Computed values

DFT (LDA) gives Ba<sub>2</sub>TlSbO<sub>6</sub> [I4/m, tetragonal] a volume of 14.7 Å³ per atom.

DFT-r2SCAN gives RbLi2YCl6 [R-3] (external pressure of 2 GPa) a volume of 26.6 Å³ per atom.

HSE12s gives Zr5TiSn2 [I4/mmm] a volume of 21.6 Å³ per atom.

r2SCAN+D3(BJ) gives Mo<sub>2</sub>SSe<sub>2</sub>Te [Pm, monoclinic] (under biaxial strain of -1% in the (001) plane) a volume of 20.8 Å³ per atom.

DFT-PBEsol predicts that PbAg<sub>2</sub>SiS<sub>3</sub>Se [P1, triclinic] has a volume of 22.1 Å³ per atom.

DFT-HSE06 gives LiSc<sub>2</sub>In [Cmcm, orthorhombic] a volume of 21.6 Å³ per atom.

PBEsol+D3 gives Sr4As2O [I4mm] a volume of 26.2 Å³ per atom.

PET-MAD-S 1.6 (machine-learned potential) gives Cu3BiS4 [I-42m] a volume of 20.2 Å³ per atom.

DFT-PBEsol predicts that YCuOSe [P4/nmm, tetragonal] has a volume of 15.8 Å³ per atom.

GAM gives RbGaH<sub>4</sub> [F-43m, cubic] a volume of 18.8 Å³ per atom.

DFT-r2SCAN predicts that AgLiHgSiSe<sub>4</sub> [I-4, tetragonal] has a volume of 24.9 Å³ per atom.

PET-OMAD-S+D3(BJ) (machine-learned potential) gives stannite Cu<sub>2</sub>MgSnSe<sub>4</sub> a volume of 22.8 Å³ per atom.

DFT-HSE06 gives Cs<sub>2</sub>NaHgF<sub>6</sub> [Fm-3m, cubic] (at a pressure of 4 GPa) a volume of 17.0 Å³ per atom.

DFT-PBEsol predicts that Ge<sub>2</sub>SiN<sub>4</sub> [Imma, orthorhombic] (under biaxial strain of -1.5% in the (001) plane) has a volume of 9.2 Å³ per atom.

DFT-r2SCAN gives Sr<sub>2</sub>NF [Fd-3m, cubic] a volume of 18.8 Å³ per atom.

PET-OMAD-S (machine-learned potential) predicts that Ba<sub>2</sub>AgCuS<sub>4</sub> [P4/mmm, tetragonal] has a volume of 24.2 Å³ per atom.

HSEsol predicts that Ta<sub>2</sub>VRu<sub>3</sub>Co<sub>3</sub>Pt<sub>3</sub> [P-1, triclinic] has a volume of 13.1 Å³ per atom.

SCAN+rVV10 predicts that PbLa<sub>2</sub>SnO<sub>6</sub> [R3, rhombohedral] has a volume of 15.9 Å³ per atom.

LAK predicts that TiPt<sub>2</sub>Ag [I4/mmm, tetragonal] has a volume of 16.2 Å³ per atom.

DFT-HSE06 predicts that Nb2VW [Fm-3m] has a volume of 16.1 Å³ per atom.

DFT-r2SCAN gives CaIn<sub>2</sub>O<sub>4</sub> [Cmcm, orthorhombic] (under biaxial strain of +0.5% in the (100) plane) a volume of 12.7 Å³ per atom.

DFT (LDA) predicts that A15 Ta<sub>3</sub>Pt has a volume of 16.5 Å³ per atom.

DFT-r2SCAN predicts that Ta<sub>2</sub>Ni<sub>4</sub>Al<sub>5</sub>Ge [I4/mmm, tetragonal] has a volume of 13.4 Å³ per atom.

DFT-HSE06 gives AuSe<sub>2</sub> [P6<sub>3</sub>/mmc, hexagonal] a volume of 24.5 Å³ per atom.